Crystal  Symmetry  Case  Method  Remark  Result
Ge3Sb4O12  I-43d  holes  r2SCAN with spin–orbit coupling  -  Seebeck coefficient at 300 K (doping 1e+18 per cm³) 685 μV/K; Seebeck coefficient at 300 K (doping 1e+19 per cm³) 487 μV/K; Seebeck coefficient at 300 K (doping 1e+20 per cm³) 290 μV/K; Seebeck coefficient at 300 K (doping 1e+21 per cm³) 103 μV/K
β-molybdenum monoboride  -  evaluated at temperature T = 600 K  r²SCAN  -  cubic forces at classical thermal displacements percent of harmonic 17; four phonon percent of heat carrying phonons scattering 8; tunnelling percent of conductivity 1
WO2F2 (tungsten difluoride dioxide)  Cmcm, No. 63  -  r2SCAN+rVV10  -  rms displacement along one axis at 298 K (W) 0.070 Å; rms displacement along one axis at 298 K (O) 0.101 Å; rms displacement along one axis at 298 K (F) 0.110 Å
monocalcium aluminate-II  -  evaluated at temperature T = 300 K  r²SCAN  -  lattice thermal conductivity 2.6 W/(m K); isotopically pure lattice thermal conductivity 2.6 W/(m K); lattice thermal conductivity in 100 nm grains 2.3 W/(m K); lattice thermal diffusivity 1.1 mm²/s; isochoric heat capacity 2.28 MJ/(m³ K); heat capacity weighted anharmonic linewidth percent of frequency 2.1
type-II clathrate silicon  Fd-3m, No. 227  -  r²SCAN  -  mean on site force constant (Si) 208 N/m
Cs5Nb2S4Br9  Immm  -  r2SCAN+rVV10  -  mean phonon frequency (Cs) 57 cm-1; mean phonon frequency (Nb) 217 cm-1; mean phonon frequency (S) 281 cm-1; mean phonon frequency (Br) 99 cm-1
AsSbSnZn  R3m, No. 160  evaluated at temperature T = 300 K  r2SCAN+rVV10  -  lattice thermal conductivity 11 W/(m K); isotopically pure lattice thermal conductivity 11 W/(m K); lattice thermal conductivity in 100 nm grains 5.2 W/(m K); lattice thermal diffusivity 7.8 mm²/s; isochoric heat capacity 1.42 MJ/(m³ K); heat capacity weighted anharmonic linewidth percent of frequency 1.2
ZrS3 (zirconium trisulfide)  Cmcm, No. 63  mobile electrons  r2SCAN with spin–orbit coupling  -  Seebeck coefficient at 300 K (doping 1e+18 per cm³) -506 μV/K; Seebeck coefficient at 300 K (doping 1e+19 per cm³) -311 μV/K; Seebeck coefficient at 300 K (doping 1e+20 per cm³) -135 μV/K; Seebeck coefficient at 300 K (doping 1e+21 per cm³) -37 μV/K
gadolinium orthoferrite (GdFeO3)  -  evaluated at temperature T = 300 K  r2SCAN+U  -  lattice thermal conductivity (a) 5.3 W/(m K); lattice thermal conductivity (b) 5.8 W/(m K); lattice thermal conductivity (c) 6.1 W/(m K)
Ba3Nb2O9V  P-3m1, No. 164  evaluated at temperature T = 300 K  r2SCAN+U  -  frequency below which heat is carried in 100 nm grains (50%) 99 cm-1; frequency below which heat is carried in 100 nm grains (90%) 321 cm-1
CdN3O6Tl  R3, No. 146  -  r²SCAN  signs depend on the cell's orientation  piezoelectric strain coefficient (d11) -5.6 pC/N; piezoelectric strain coefficient (d14) 1.9 pC/N; piezoelectric strain coefficient (d15) -2.8 pC/N; piezoelectric strain coefficient (d22) -0.8 pC/N; piezoelectric strain coefficient (d31) -1.3 pC/N; piezoelectric strain coefficient (d33) -2.1 pC/N
Ag2RuO2F4  C2/m  -  HSE  -  electronic permittivity 4.54; refractive index 2.13; birefringence 0.932; reflectance below the gap 0.130; electronic polarisability 15.8 Å³ per formula unit